DFT results

TlRa2PaO6 (space group P63mc); r2SCAN meta-GGA; magnetic moment: 0.00 μ_B/atom